scandium trialuminide [Pm-3m, no. 221], Al randomly substituted for Sc, Sc-site fraction 12%, overall site fraction 2.9/100
functional: DFT (PBEsol)
typical Sc–Sc nearest-neighbor distance: 4.03 angstrom
typical nearest-neighbor distance from Sc to Al: 2.86 angstrom
typical Al–Al nearest-neighbor distance: 2.87 angstrom